Computed values

With HSE06, we obtain for SnHf₂Pb₃O₉ (P3m1) (same cell size and shape as Pb₃Hf₂TiO₉) a calculated lowest direct bandgap of 4.147 eV.
With r²SCAN, we obtain for TiAgKF₆ (P312) (same cell size and shape as KAgZrF₆) a calculated lowest direct bandgap of 3.150 eV.